Simulation summary

r2SCAN+rVV10 run on HNEt2 adsorbed on fluorinated monoclinic HfO2(-111), with 18.3 F per nm², undissociated, 0.76 molecules/nm² (remark: the surface is metastable, as it has a lower form; a bond of the surface opens) finished: deformation energy of the surface = 0.80 eV, molecular deformation energy on adsorption = 0.27 eV, interaction energy (E_int) of the distorted fragments, adsorbate and surface = -2.45 eV, Ec^nl contribution to E_ads = -0.47 eV